First-principles data

crystal  symmetry  system  theory  remark  result
ZrPt<sub>2</sub>S<sub>3</sub>Se<sub>3</sub>  P3m1, no. 156  Te at the Se position (site 2 of 3), sublattice concentration 1/12  HSE06+D3(BJ)  -  theoretical maximum bandgap in the neighbourhood of the Fermi energy 0.303 eV; theoretical HOMO-LUMO gap 0.303 eV
SrMg<sub>2</sub>Ti<sub>2</sub>O<sub>7</sub>  Imm2, no. 44  neutral Ti vacancy, 24-atom host supercell  PBEsol  doubtful: the moment doesn't fit the electron count, so bands are partly filled on this k-mesh  total spin magnetic moment of the cell 3.875 Bohr magnetons; largest single-site spin moment (m<sub>max</sub>) 0.600 Bohr magnetons
Pt<sub>4</sub>GaSn  P4/mmm, no. 123  -  PBEsol  -  elastic modulus C<sub>33</sub> 193.6 GPa; elastic modulus C<sub>44</sub> 48.45 GPa; ν<sub>VRH</sub> 0.403
Co<sub>2</sub>AlSi  Fm-3m, no. 225  As at the Si position, sublattice concentration 1/8  HSE06  -  density of electronic states g(E) within roughly 0.4 eV on either side of the Fermi level 0.194 states/eV per atom; spin polarization ratio near the Fermi energy 20.11 %; total spin magnetic moment of the cell 12.23 Bohr magnetons; largest single-site spin moment (m<sub>max</sub>) 0.979 Bohr magnetons
Sc<sub>2</sub>Ni<sub>3</sub>Si  P6<sub>3</sub>/mmc, no. 194  -  TM  -  theoretical band gap 0.0 eV
MgPdCuO<sub>4</sub>  Imma, no. 74  Zn at the Cu position, sublattice concentration 1/4  SCAN+rVV10  -  total spin magnetic moment of the cell 3 Bohr magnetons; largest single-site spin moment (m<sub>max</sub>) 0.683 Bohr magnetons
CsAuNH<sub>3</sub>  C2/c, no. 15  Ba at the Cs position, sublattice concentration 1/8  r²SCAN  doubtful  total spin magnetic moment of the cell 0.166 Bohr magnetons; largest single-site spin moment (m<sub>max</sub>) 0.008 Bohr magnetons
CsTiTeSe  Cc, no. 9  -  HSE06  -  mean Te–neighbor distance (2 nearest neighbors) 2.671 Å; mean Se–neighbor distance (2 nearest neighbors) 2.451 Å
fergusonite LuNbO4  C2/c  Ge substituting for Nb, 1 in 4  WC  -  total spin magnetic moment of the cell 0.999 Bohr magnetons; largest single-site spin moment (m<sub>max</sub>) 0.186 Bohr magnetons
Cd<sub>2</sub>GeAs<sub>4</sub>  Pnma, no. 62  Sb at the Cd position, sublattice concentration 1/8  optB88-vdW  doubtful: it includes the strain energy of another functional's geometry  ΔE<sub>sub</sub> 1.2 eV
V<sub>3</sub>Ag<sub>2</sub>SbS<sub>6</sub>  P31m, no. 157  Cl at the S position (3-fold site), sublattice concentration 1/18  r2SCAN+SOC  -  density of electronic states g(E) within roughly 0.4 eV on either side of the Fermi level 0.515 states/eV per atom
IrGaGe<sub>2</sub>(010) surface  Cmcm, no. 63  12.8 Å slab  OFR2  -  density of electronic states g(E) within roughly 0.2 eV on either side of the Fermi level 0.366 states/eV per atom
OsBiSe  P21/c  (010) surface, 9.6 Å film  rev-vdW-DF2  -  work function 4.6 eV
Sr3Fe2SnO9  P-3  neutral Sr vacancy (site 2 of 2), 45-atom cell  r²SCAN  -  density of electronic states g(E) within roughly 0.4 eV on either side of the Fermi level 0.187 states/eV per atom; total spin magnetic moment of the cell 22.01 Bohr magnetons; largest single-site spin moment (m<sub>max</sub>) 3.505 Bohr magnetons
Cs<sub>2</sub>CuMnI<sub>3</sub>Cl<sub>3</sub>  Fmm2, no. 42  -  SevenNet-0 (machine-learned potential)  -  highest Gamma-point phonon wavenumber of the calculated cell 278.7 cm-1
Ca<sub>3</sub>AlO  Pm-3m, no. 221  -  MACE-MPA-0 (machine-learned potential)  -  Voigt–Reuss–Hill shear modulus 29.80 GPa; E<sub>Hill</sub> 74.29 GPa; elastic modulus C<sub>11</sub> 69.85 GPa; elastic modulus C<sub>12</sub> 38.27 GPa; elastic modulus C<sub>44</sub> 45.54 GPa; ν<sub>VRH</sub> 0.246